Q: What does DFT (PBEsol) give for a random distribution of F on the Mo sublattice of cubic Mo3Si [Pm-3n] (6.2 defects per 100 lattice sites, i.e. 8% of the Mo sublattice) (remark: many defects may have changed form on relaxing)?
A: The typical distance from F to the nearest F is 2.74 Å, the typical distance from F to the nearest Si is 2.50 Å, the typical distance from F to the nearest Mo is 2.12 Å, the typical distance from Si to the nearest Si is 4.08 Å, the typical distance from Si to the nearest Mo is 2.61 Å and the typical distance from Mo to the nearest Mo is 2.43 Å.

Task: estimate the optB86b-vdW result for monolayer GaS on a polar monolayer of CuGaP2Se6 (√3×√3 on 1×1 cells, rotated by 30°, the polar layer strained to fit, the polar layer's dipole towards GaS, which lies on its side with the Cu) (remark: not checked against measurements; the polarity is only the starting one, as the polar layer doesn't keep both).
Answer: electrostatic potential step (vacuum above minus below) -0.064 V

Q: What does r2SCAN meta-GGA give for a Zn atom (bonded to 5 O at 1.99 to 2.27 Å) in amorphous oxide with a metal composition of In:Ga:Zn = 3:2:1 (melt-quench model no. 3, without defects) (remark: such values missed their lab check; a learned potential made the glass)?
A: The quadrupole coupling C_Q of ⁶⁷Zn is 7.8 MHz and the field-gradient asymmetry η is 0.81.

Task: estimate the r2SCAN meta-GGA result for a gallium interstitial defect in cubic HfN [Fm-3m] (remark: not checked against measurements; it pushes an atom of N off its site).
Answer: solution energy (against bulk Ga) 8.43 eV

Q: What does DD-r2SCAN give for As on N's site next to B on Ga's site in wurtzite GaN [P63mc] (net spin 1 μB at charge +1 and 0 μB at charge 0)?
A: The mass-weighted displacement ΔQ between the charge states (+1/0) is 1.33 amu^½ Å and the largest displacement of an atom between the charge states (+1/0) is 0.16 Å.

Task: estimate the HSE06 ΔSCF on r2SCAN geometries result for an O atom (neighbours In at 2.06 Å (which has 5 O), In at 2.10 Å (5 O), In at 2.17 Å (5 O); 2.54 Å from the defect) at an O vacancy (charge 0; the missing O was bonded to 3 In and 1 Ga; nearest metals Ga at 1.5 Å, In at 2.2 Å, In at 2.2 Å, In at 2.8 Å and In at 3.6 Å) in amorphous oxide with a metal composition of In:Ga:Zn = 10:1:1 (remark: not checked against measurements; a learned potential made the glass; the structure isn't a minimum in HSE06; includes a lasting rearrangement of the glass).
Answer: core-level O 1s binding-energy shift (relative to its element's mean in the defect-free film) -0.07 eV

Task: estimate the DFT (PBEsol) result for the band of the C-O stretch of O bonded to C and two Mo (the lower in wavenumber of 2 such; one mode per cell) at the reacting site after the step CoCp(CO)2 → Co(C5H5)(CO)* + CO* on clean Mo(110) (slab model with a cell area of 1.1 nm²) (remark: not checked against measurements; the product may have lower forms).
Answer: infrared intensity (per cell, field normal to the surface) 2.5 km/mol

Q: What does CCSD(T)//ωB97X-D3(BJ) give for gaseous Ni(CO)3(NH3) (name: amminetricarbonylnickel) (remark: not checked against measurements)?
A: The adiabatic electron affinity (the anion is in loosely held pieces) is 0.48 eV and the anion vertical detachment energy (the anion is in loosely held pieces) is 1.27 eV.

Task: estimate the r2SCAN molecular dynamics result for the recoil ejection of Cl from the surface of initially bare Al(110), then modified (added Cl: 1.1 per nm²) (kick along the outward normal to the Cl atom, which has 1 Cl-Al bond to the surface and is outermost, 0.90 nm² cell at 0 K, one trajectory after a recoil of 4.867 eV) (remark: the fragment may still share charge with the slab where its flight was stopped).
Answer: greatest force pulling the Cl back 2.09 eV/Å, rise of the Cl at the greatest force 0.51 Å, angle of its flight from the normal (as the Cl comes clear) 0 degrees, kinetic energy of its lateral motion (as the Cl comes clear) 0.00 eV, kinetic energy of the slab (as the Cl comes clear) 0.07 eV and largest displacement in the slab (as the Cl comes clear) 0.95 Å

Task: estimate the rev-vdW-DF2 result for substitutional H at the Ru site 0.2 Å below the Ru/Si-terminated (110) surface of CsCl-type RuSi (H off-centre in the vacancy, vacancy formation energy included) (remark: this method missed its lab check on pure metals).
Answer: substitution energy (H taken from gaseous ½ H2, Ru returned to solid Ru) 1.14 eV and segregation energy (from the like site 4.2 Å deep, negative if this site is favored) -1.61 eV

Q: What does r2SCAN meta-GGA give for iron hopping between interstitial positions in hexagonal TiB2 [P6/mmm] (remark: not checked against measurements; may not be converged with the cell's size)?
A: The solution energy at the highest saddle (against bulk Fe) is 8.33 eV.

Q: What does harmonic transition-state theory on RPBE//rev-vdW-DF2 give for scission of surface-bound Co(PF3)3 into surface-bound Co(PF3)2 and PF3 on Co(0001) (remark: a bond is so stretched that an adsorbate may be little more than its pieces; a ligand is bound by another atom than usual)?
A: The log10 of the forward rate constant in s⁻¹ (200 °C) is 7.5, the log10 of the forward rate constant in s⁻¹ (300 °C) is 8.3, the log10 of the forward rate constant in s⁻¹ (400 °C) is 8.9 and the log10 of the backward rate constant in s⁻¹ (300 °C, per site at unit coverages) is 6.0.

Task: estimate the ωB97M-V/SMD//B3LYP-D4 result for the second transition state in the aqueous oxidation of the Si-Si bond of Si(OH)3-Si(GeH3)3 (a cluster model of SiGe) by H2O2 (3 further explicit waters, etchant at 1 mol/L, multistep oxidation; at this point: Si-O forms, Si-Si breaks, O-O breaks and 2 H transfers).
Answer: Si-Si Wiberg bond order (bond to the leaving group) 0.62, intrinsic atomic orbital charge on the central Si 1.65 e and intrinsic atomic orbital charge on the leaving Si -0.09 e

Task: estimate the HSE06 hybrid DFT result for a fluorine-for-oxygen substitution neighboring an yttrium-for-hafnium substitution in HfZrO4 [Pc] (polar orthorhombic phase, Hf and Zr in alternate (001) planes, charge -1, spin 1/2, on the O site with 1 Hf and 2 Zr at a mean 2.11 Å, about C1 symmetry, nucleus: Y with 7 O at 2.15 to 3.00 Å and 1 F at 2.32 Å, part of the defect, 3.9 Å from the atom with the most spin) (remark: hardly checked against measurements for such a metal; this charge is never the stable one; the isotropic part lacks core polarization).
Answer: isotropic ⁸⁹Y hyperfine coupling a -0.01 MHz and axial ⁸⁹Y hyperfine coupling b (A∥ = a + 2b) -0.07 MHz

Task: estimate the r2SCAN on HSE06 geometries result for an aluminum-for-lanthanum substitution neighboring an oxygen-site vacancy in hexagonal La2O3 (charge -1, spin 1/2, on the O site with 4 La at a mean 2.39 Å, about Cs symmetry, nucleus: La with 7 O at 2.37 to 2.81 Å, 3.91 Å from the atom with the most spin) (remark: hardly checked against measurements for such a metal; the orbital term is left out, and may be large; the isotropic part lacks core polarization).
Answer: isotropic ¹³⁹La hyperfine coupling a -8.52 MHz and axial ¹³⁹La hyperfine coupling b (A∥ = a + 2b) 2.55 MHz

Task: estimate the r2SCAN+rVV10 result for a Co adatom on Re(0001) (remark: this method missed its lab check on metal adatoms).
Answer: adsorption energy from the free atom (negative if bound) -4.152 eV